First-principles data

Compound	System	Method	Remark	Forward barrier height from the neighboring reactant-side minimum to the saddle point [eV]	E$_a$,rev from the local minimum directly following the TS [eV]
the reaction H2O* + O* → 2 OH* on IrAl(110)	-	non-spin-polarized r²SCAN+rVV10//rev-vdW-DF2	the same calculation in rev-vdW-DF2 missed its lab check; these minima needn't be the lowest	0.095	0.215
AlCl4(ads) → AlCl3(ads) + Cl(ads) on RhAl(110)	-	non-spin-polarized r²SCAN+rVV10//rev-vdW-DF2	the same calculation in rev-vdW-DF2 missed its lab check; these minima needn't be the lowest	0.545	0.740
conversion of adsorbed CH$_3$C(CH)C(CH$_2$)CH$_3$ and adsorbed oxygen into adsorbed CH$_3$C(C)C(CH$_2$)CH$_3$ and adsorbed OH on Ru(0001)	-	non-spin-polarized r²SCAN+rVV10//rev-vdW-DF2 in VASP	the same calculation in rev-vdW-DF2 missed its lab check; these minima needn't be the lowest	1.270	0.987
SiClI$_2$* decomposition to SiI$_2$* + Cl* on CoSi(100)	-	non-spin-polarized r²SCAN+rVV10//rev-vdW-DF2 in VASP	the same calculation in rev-vdW-DF2 missed its lab check; these minima needn't be the lowest	0.207	0.346
the reaction ring-C6* → chain-C6* on Rh(111)	chain-C6: a chain of bare carbon atoms, ring-C6: a ring of bare carbon atoms	non-spin-polarized r²SCAN+rVV10//rev-vdW-DF2	the same calculation in rev-vdW-DF2 missed its lab check; these minima needn't be the lowest	1.169	0.810
the reaction CNH* → CN* + H* on TiN(100)	-	non-spin-polarized r²SCAN+rVV10//rev-vdW-DF2 in VASP	the same calculation in rev-vdW-DF2 missed its lab check; these minima needn't be the lowest	-0.007	0.678
reaction SiN* → N* + Si* on NiSi(111)	-	non-spin-polarized r²SCAN+rVV10//rev-vdW-DF2 in VASP	the same calculation in rev-vdW-DF2 missed its lab check; these minima needn't be the lowest	0.893	1.530
reaction CH2NC* → CHNC* + H* on δ-Ni2Si(100)	-	non-spin-polarized r²SCAN+rVV10//rev-vdW-DF2 in VASP	the same calculation in rev-vdW-DF2 missed its lab check; these minima needn't be the lowest	0.441	0.266
decomposition of adsorbed SiH$_2$CH$_3$ to adsorbed CH$_3$ and adsorbed SiH$_2$ on the W(110) surface	-	non-spin-polarized r²SCAN+rVV10//rev-vdW-DF2	the same calculation in rev-vdW-DF2 missed its lab check; these minima needn't be the lowest	0.315	0.906
conversion of adsorbed CH$_3$CH$_2$OH and adsorbed oxygen into adsorbed CH$_3$CH$_2$O and adsorbed OH on Mo(110)	-	non-spin-polarized r²SCAN+rVV10//rev-vdW-DF2 in VASP	the same calculation in rev-vdW-DF2 missed its lab check; these minima needn't be the lowest	0.172	0.214
the reaction CH3C(CH2)CH3* → CH3C(CH2)CH2* + H* on Al3Ta(110)	-	non-spin-polarized r²SCAN+rVV10//rev-vdW-DF2 in VASP	the same calculation in rev-vdW-DF2 missed its lab check; these minima needn't be the lowest	0.970	1.274
reaction SiHOC(CH3)(CHC(CH3)(O))* → SiOC(CH3)(CHC(CH3)(O))* + H* on MnP-type RhSi(011)	-	non-spin-polarized r²SCAN+rVV10//rev-vdW-DF2	the same calculation in rev-vdW-DF2 missed its lab check; these minima needn't be the lowest	0.145	0.018
reaction C2H5* → CH3* + CH2* on C54-TiSi2(111)	-	non-spin-polarized r²SCAN+rVV10//rev-vdW-DF2	the same calculation in rev-vdW-DF2 missed its lab check; these minima needn't be the lowest	2.008	1.753
the reaction CH2C* → CH2* + C* on Cu(111)	-	non-spin-polarized r²SCAN+rVV10//rev-vdW-DF2	the same calculation in rev-vdW-DF2 missed its lab check; these minima needn't be the lowest	2.496	0.306
reaction Ti(CH3C(CH2)CH3)(CH3)Cl2* → Ti(CH3)Cl2* + CH3C(CH2)CH3* on Al3Ti(110)	-	non-spin-polarized r²SCAN+rVV10//rev-vdW-DF2	the same calculation in rev-vdW-DF2 missed its lab check; these minima needn't be the lowest	0.215	0.155
reaction MoO2(NH2)Cl2* → MoO2(NH2)Cl* + Cl* on β-Mo2N(001)	-	non-spin-polarized r²SCAN+rVV10//rev-vdW-DF2 in VASP	the same calculation in rev-vdW-DF2 missed its lab check; these minima needn't be the lowest	0.079	0.226
AlHCl* decomposition to AlCl* + H* on NiAl(110)	-	non-spin-polarized r²SCAN+rVV10//rev-vdW-DF2	the same calculation in rev-vdW-DF2 missed its lab check; these minima needn't be the lowest	0.057	0.171
SiFCH$_3$* → CH$_3$* + SiF* on PtSi(011)	-	non-spin-polarized r²SCAN+rVV10//rev-vdW-DF2	the same calculation in rev-vdW-DF2 missed its lab check; these minima needn't be the lowest	1.111	1.653
reaction PO* → O* + P* on NbSi2(10-12)	-	non-spin-polarized r²SCAN+rVV10//rev-vdW-DF2	the same calculation in rev-vdW-DF2 missed its lab check; these minima needn't be the lowest	0.200	1.370
reaction cyclo[CCHCHCHCH]* → cyclo[CCCHCHCH]* + H* on Al3Sc(111)	-	non-spin-polarized r²SCAN+rVV10//rev-vdW-DF2 in VASP	the same calculation in rev-vdW-DF2 missed its lab check; these minima needn't be the lowest	1.303	1.322
CH$_2$OH* decomposition to CHOH* + H* on CoAl(110)	-	non-spin-polarized r²SCAN+rVV10//rev-vdW-DF2	the same calculation in rev-vdW-DF2 missed its lab check; these minima needn't be the lowest	0.197	0.476
the reaction chain-C6* → CCCC* + C2* on Ir(211)	chain-C6: a chain of bare carbon atoms	non-spin-polarized r²SCAN+rVV10//rev-vdW-DF2	the same calculation in rev-vdW-DF2 missed its lab check; these minima needn't be the lowest	0.489	1.460
reaction SiHI* → SiI* + H* on CsCl-type RuSi(110)	-	non-spin-polarized r²SCAN+rVV10//rev-vdW-DF2	the same calculation in rev-vdW-DF2 missed its lab check; these minima needn't be the lowest	0.312	0.294
the reaction SiHCl3* → SiHCl2* + Cl* on tetragonal WSi2(112)	-	non-spin-polarized r²SCAN+rVV10//rev-vdW-DF2 in VASP	the same calculation in rev-vdW-DF2 missed its lab check; these minima needn't be the lowest	0.613	2.091